First-principles data

crystal & symmetry & case & theory & remark & result \\
\hline
the aqueous cleavage of the Si-H bond of Si(SiH3)2(OH)-H (a cluster model of silicon) by HF2⁻ with NH4⁺ & - & 3 further explicit waters, etchant at 1 mol/L, its parts already together, associative path & LC-ωPBE-D3(BJ)/SMD//B3LYP-D4 & this method missed its lab check & activation free energy at 25 °C (largest rise from the reactants or any earlier minimum) 74.7 kJ/mol; base-10 logarithm of the per-bond Eyring rate in s⁻¹ at 25 °C and a pre-associated etchant concentration of 1 mol L⁻¹ -0.3 \\
addition channel of the gas-phase OsO₄ + H₂S reaction leading to OsO₃(OH)(SH) & - & - & transition-state theory with Eckart tunneling on ωB97M-V//ωB97X-D3(BJ) & not checked against measurements; may be far slower at low pressure & decadic logarithm of the reaction rate constant in cm³ per molecule per second at 100 °C in the high-pressure limit -29.8; decadic logarithm of the reaction rate constant in cm³ per molecule per second at 200 °C in the high-pressure limit -26.4; decadic logarithm of the reaction rate constant in cm³ per molecule per second at 300 °C in the high-pressure limit -24.0; decadic logarithm of the reaction rate constant in cm³ per molecule per second at 400 °C in the high-pressure limit -22.3 \\
zinc-blende GaAs & No. 216 & selenium-on-arsenic substitution complexed with a gallium-site vacancy (SeAs–VGa), charge -1, spin 1/2, about Cs symmetry, nucleus: As with 4 Ga at 2.45 to 2.49 Å, 4.17 Å from the atom with the most spin, mean of 2 alike & DD-PBE0 on HSE06 geometries & probably depends on the cell's size; the isotropic part lacks core polarization & ⁷⁵As isotropic hyperfine coupling constant a_iso 14.5 MHz; ⁷⁵As anisotropic hyperfine constant b (A∥ = a + 2b) 15.9 MHz \\
a-InGaZnO₄ terminated by OH at an areal density of 6.9 nm⁻² & - & band of the bend of OH bonded to Ga and In (the highest in wavenumber of 3 such; one mode per cell) at the reacting site after the step O-H* + AlMe3 → O-AlMe2* + CH4, supercell cross-section 1.2 nm² & rev-vdW-DF2 & not checked against measurements; one small patch, and a learned potential made the glass; the product may have lower forms & absolute IR intensity A per cell (E-field perpendicular to the surface) 3.2 km/mol \\